Simulation summary

crystal; space group; method; volume [Å³/atom]
SrCdSn₂O₆; R3, No. 146; PBEsol; 13.8